Task: estimate the LDA result for HfZrB2 (space group P4/mmm) (on the lattice of HfZrC2).
Answer: near-Fermi-level density of states (DOS, window half-width ≈ 0.2 eV) 0.511 states/eV per atom and ⟨vF⟩ 6.973 10⁵ m/s

Q: What does AM05 give for TiVO4 (space group I-4m2)?
A: The near-Fermi-level density of states (DOS, window half-width ≈ 0.2 eV) is 0.529 states/eV per atom, the spin polarisation near the Fermi level is 89.18 % and the highest spin magnetic moment among all atomic sites is 0.901 μ_B.

Task: estimate the r²SCAN result for Ba3Zn2Pb2Ge2 (space group Cm) (on the lattice of Ba3Zn2Sn2Pb2).
Answer: near-Fermi-level density of states (DOS, window half-width ≈ 0.2 eV) 0.176 states/eV per atom

Q: What does r²SCAN give for SbGaSe2Te (space group R3m) (at 2 GPa) (remark: doubtful: the average over energy may be far from the value at the Fermi level itself, and can even change the other way)?
A: The near-Fermi-level density of states (DOS, window half-width ≈ 0.2 eV) is 0.242 states/eV per atom.

Q: What does WC give for Hf2Nb3MoC4 (space group P3m1) (remark: doubtful: the average over energy may be far from the value at the Fermi level itself, and can even change the other way)?
A: The near-Fermi-level density of states (DOS, window half-width ≈ 0.2 eV) is 0.712 states/eV per atom.

Q: What does HISS give for Cu2Sb-type MnAlGe (space group P4/nmm) (-2.25% biaxial strain in the (001) plane)?
A: The near-Fermi-level density of states (DOS, window half-width ≈ 0.2 eV) is 0.295 states/eV per atom, the spin polarisation near the Fermi level is -37.74 % and the highest spin magnetic moment among all atomic sites is 3.471 μ_B.
Measurements on unstrained MnAlGe (Cu2Sb type, P4/nmm) find an ordered moment of 1.7 μB (for Mn, M(I) site).

Task: estimate the SCAN+rVV10 result for YSc2S3 (space group P-3m1).
Answer: near-Fermi-level density of states (DOS, window half-width ≈ 0.2 eV) 0.484 states/eV per atom

Task: estimate the SOGGA result for Hf5Al2N3 (space group R-3m).
Answer: near-Fermi-level density of states (DOS, window half-width ≈ 0.2 eV) 0.332 states/eV per atom